First-principles data

LAK with a full core hole on r2SCAN geometries run on amorphous InGaZnO4, O atom (neighbours Ga at 1.80 Å (which has 4 O), Zn at 1.92 Å (4 O), Zn at 1.98 Å (5 O)), melt-quench model no. 8, without defects, 1 eV smearing, energy calibration from the experimental ZnO peak position (remark: not checked against measurements; a learned potential made the glass) finished: O K-edge σ_abs at peak 1 of 2 = 0.81 Mb, O K-edge XANES peak height (absolute cross section, 2nd of 2 peaks) = 0.55 Mb